Calculations on Ni2TiMgSb2 in I-42d with r2SCAN yield a second-order elastic constant C11 of 211 GPa, a second-order elastic constant C12 of 70.1 GPa, a second-order elastic constant C13 of 67.1 GPa, a second-order elastic constant C33 of 214 GPa, a second-order elastic constant C44 of 74.0 GPa and a second-order elastic constant C66 of 71.2 GPa.

Calculations on In4AsP3 in Amm2 with r2SCAN+rVV10 yield a high-frequency edge of the phonon DOS of 338 1/cm, a maximum ωLO(Γ) of 335 1/cm, a phonon band center of 192 1/cm, a Debye temp. (from avg. phonon frequency) of 368 K, a largest gap in the phonon spectrum of 64 1/cm and a zero-point energy of 35.6 meV/atom.

With r2SCAN, we obtain for Ca5P8 in C2/m (T = 600 K) a lattice thermal conductivity κL of an individual 100 nm crystallite along the a axis of 1.9 W/m·K, a lattice thermal conductivity along the b axis within a single 100 nm grain of 1.9 W/m·K and a c-axis κph within one 100 nm crystallite of 2.3 W/m·K.

Calculations on Co5RhO8 in R-3m (at 300 K) with r2SCAN+U yield a wavenumber below which modes carry 50% of the heat in a polycrystal with 100 nm grains of 131 1/cm and a wavenumber below which modes carry 90% of the heat in a polycrystal with 100 nm grains of 303 1/cm.

Calculations on VCa2N3 in C2/c (T = 600 K) with r2SCAN yield a phonon frequency at which cumulative κ_lat reaches 50% of the total of 82 1/cm and a phonon frequency at which cumulative κ_lat reaches 90% of the total of 375 1/cm.

Calculations on holes in AgInHfS4 in Imma with r2SCAN + spin-orbit coupling (remark: The undoped crystal's own electrons and holes change the coefficient by 10 μV/K or more up to 10¹⁸ per cm³ at 900 K, and the second set's often at heavier doping and lower temperature too. Those values hang on the gap, and on giving electrons and holes the same relaxation time. r2SCAN usually makes a gap too narrow. HSE06 gives these bands a gap of 1.55 eV) yield a thermopower S with 1e+18 carriers/cm³ at 900 K of 585 μV/K, a thermopower S with 1e+19 carriers/cm³ at 900 K of 565 μV/K, a thermopower S with 1e+20 carriers/cm³ at 900 K of 371 μV/K and a thermopower S with 1e+21 carriers/cm³ at 900 K of 182 μV/K.

With r2SCAN and r2SCAN+rVV10, we obtain for Y4AgBiS8 in R3m (remark: signs depend on the cell's orientation) an electronic term of the EO tensor element r33 of -0.34 pm/V, an electronic term of the EO tensor element r13 of 0.42 pm/V, an electronic term of the EO tensor element r51 of 0.40 pm/V and an electronic term of the EO tensor element r22 of -1.06 pm/V.

With r2SCAN, we obtain for TaEuNaKO5 in P4/nmm a root-mean-square displacement of K along one axis at 298 K of 0.158 Å, a root-mean-square displacement of Na along one axis at 298 K of 0.092 Å, a root-mean-square displacement of Eu along one axis at 298 K of 0.074 Å, a root-mean-square displacement of Ta along one axis at 298 K of 0.069 Å and a root-mean-square displacement of O along one axis at 298 K of 0.100 Å.

Calculations on CeLi2P2 in P-3m1 (T = 600 K) with r2SCAN yield a wavenumber below which modes carry 50% of the heat in a polycrystal with 100 nm grains of 82 1/cm and a wavenumber below which modes carry 90% of the heat in a polycrystal with 100 nm grains of 211 1/cm.

With r2SCAN, we obtain for Ba3SrRu2O9 in P-3m1 a root-mean-square displacement of Ba along one axis at 0 K of 0.039 Å, a root-mean-square displacement of Sr along one axis at 0 K of 0.035 Å, a root-mean-square displacement of Ru along one axis at 0 K of 0.030 Å and a root-mean-square displacement of O along one axis at 0 K of 0.064 Å.

With r2SCAN + spin-orbit coupling, we obtain for hole carriers in LBO (LiB3O5) (remark: The holes are so heavy that they may hop rather than move in bands, which the calculation assumes) a thermopower S with 1e+18 carriers/cm³ at 600 K of 770 μV/K, a thermopower S with 1e+19 carriers/cm³ at 600 K of 572 μV/K, a thermopower S with 1e+20 carriers/cm³ at 600 K of 374 μV/K and a thermopower S with 1e+21 carriers/cm³ at 600 K of 179 μV/K.

With r2SCAN, we obtain for SrMg(SO4)2 in R-3 (remark: without LO-TO splitting) a highest-frequency Γ mode without LO–TO splitting of 1178 1/cm.

With r2SCAN+rVV10, we obtain for C6H6CuN2O4 in C2/c a vib. free energy (50 K) of 183 meV/atom, a vib. free energy (100 K) of 182 meV/atom, a vib. free energy (200 K) of 175 meV/atom, a vib. free energy (298 K) of 164 meV/atom, a vib. free energy (600 K) of 109 meV/atom and a vib. free energy (1000 K) of -4 meV/atom.

With r2SCAN and r2SCAN+rVV10, we obtain for Mg5Te4Se in P3m1 an optical dielectric constant of 4.86, an ionic contribution to the dielectric constant of 2.41, a refractive index of 2.20, a birefringence of 0.022, a sub-bandgap reflectance of 0.141 and an electronic polarizability volume of 42.8 Å³ per formula unit.

Calculations on hole carriers in WO2F2 in Cmcm with HSE06 + spin-orbit coupling yield a peak thermoelectric power factor per relaxation time at 300 K of 14 ×10¹⁰ W/(m K² s), a peak thermoelectric power factor per relaxation time at 600 K of 28 ×10¹⁰ W/(m K² s) and a peak thermoelectric power factor per relaxation time at 900 K of 42 ×10¹⁰ W/(m K² s).

With r2SCAN + spin-orbit coupling, we obtain for electrons as charge carriers in NbNdBa2O6 in Fm-3m a thermopower S with 1e+18 carriers/cm³ at 300 K of -669 μV/K, a thermopower S with 1e+19 carriers/cm³ at 300 K of -471 μV/K, a thermopower S with 1e+20 carriers/cm³ at 300 K of -273 μV/K and a thermopower S with 1e+21 carriers/cm³ at 300 K of -86 μV/K.

With r2SCAN, we obtain for beta-Ni4Mo (T = 300 K) a phonon frequency at which cumulative κ_lat reaches 50% of the total of 143 1/cm and a phonon frequency at which cumulative κ_lat reaches 90% of the total of 211 1/cm.

With r2SCAN, we obtain for ZrSnP2O8 in C2/m (remark: has imaginary modes) an optical dielectric constant of 3.49, a refractive index of 1.87, a birefringence of 0.098, a sub-bandgap reflectance of 0.092, an electronic polarizability volume of 18.2 Å³ per formula unit and a highest polar longitudinal optical phonon frequency of 1177 1/cm.

Calculations on hexagonal GeSb4Te7 in P-3m1 with r2SCAN+rVV10 yield an average Ge vibrational frequency ωav of 90 1/cm, an average Sb vibrational frequency ωav of 89 1/cm and an average Te vibrational frequency ωav of 91 1/cm.

Calculations on Na2Ti3Cl8 in C2/m with r2SCAN+U and HSE06 yield an optical dielectric constant of 2.86, an ionic contribution to the dielectric constant of 2.02, a refractive index of 1.69, a birefringence of 0.126, a sub-bandgap reflectance of 0.066 and an electronic polarizability volume of 29.1 Å³ per formula unit.

Calculations on RuPO4 in Cmcm with r2SCAN yield a dNN(P–O) of 1.51 Å and a dNN(Ru–O) of 2.00 Å.

With HSE06, we obtain for U3Rb3Ge2O13 in P-62c an optical dielectric constant of 3.53, a refractive index of 1.88, a birefringence of 0.070, a sub-bandgap reflectance of 0.093 and an electronic polarizability volume of 38.8 Å³ per formula unit.

With r2SCAN + spin-orbit coupling, we obtain for hole carriers in PbC10N2H8Br2 in C2/m a thermopower S with 1e+18 carriers/cm³ at 600 K of 738 μV/K, a thermopower S with 1e+19 carriers/cm³ at 600 K of 540 μV/K, a thermopower S with 1e+20 carriers/cm³ at 600 K of 341 μV/K and a thermopower S with 1e+21 carriers/cm³ at 600 K of 139 μV/K.

Calculations on Ba12Cl5F19 in P-62m with r2SCAN yield a maximum squared thickness-shear coupling factor of 0.4 %, a thin-film piezo coefficient e31f (max.) of 0.12 C/m2 and a maximum energy harvesting figure of merit of 0.18 GPa.

Calculations on AlBa2GeP in P2_1/m with r2SCAN+rVV10 yield a root-mean-square displacement of Ba along one axis at 298 K of 0.119 Å, a root-mean-square displacement of Al along one axis at 298 K of 0.112 Å, a root-mean-square displacement of Ge along one axis at 298 K of 0.120 Å and a root-mean-square displacement of P along one axis at 298 K of 0.111 Å.

Calculations on Wadsley–Roth Nb9O25P in I-4 with r2SCAN yield a mean optical dielectric constant of 4.98.

With r2SCAN, we obtain for Cu2SiSe3 in Cc an average total dielectric constant (electronic + ionic) of 12.3, an average polar optical phonon (POP) energy of 33 meV and an average phonon energy of 22 meV.

Calculations on Cr4CoZnO8 in F-43m with r2SCAN+U yield a theoretical bandgap energy of 2.9 eV.

With r2SCAN, we obtain for ScH6P3O12 in R3c a main Raman peak position of 3380 1/cm, an area percentage of the strongest Raman peak of 12, a Raman scattering efficiency of the most intense mode of 27 ×10⁻⁹ per cm per sr, a total Raman efficiency S_tot of 230 ×10⁻⁹ per cm per sr and a mean optical dielectric constant of 2.33.

With r2SCAN, we obtain for Ba3Ga2Al3 in P63/mmc a vib. free energy (50 K) of 23 meV/atom, a vib. free energy (100 K) of 17 meV/atom, a vib. free energy (200 K) of -9 meV/atom, a vib. free energy (298 K) of -46 meV/atom, a vib. free energy (600 K) of -203 meV/atom and a vib. free energy (1000 K) of -472 meV/atom.

With r2SCAN+U, we obtain for TiNiY2O6 in P2_1/c (T = 300 K) a lattice thermal conductivity κL of an individual 100 nm crystallite along the a axis of 3.5 W/m·K, a lattice thermal conductivity along the b axis within a single 100 nm grain of 3.5 W/m·K and a c-axis κph within one 100 nm crystallite of 3.5 W/m·K.

Calculations on AlSiSe in R-3m with r2SCAN and r2SCAN+rVV10 yield an optical dielectric constant of 7.05, an ionic contribution to the dielectric constant of 1.54, a refractive index of 2.66, a birefringence of 0.369, a sub-bandgap reflectance of 0.205 and an electronic polarizability volume of 11.2 Å³ per formula unit.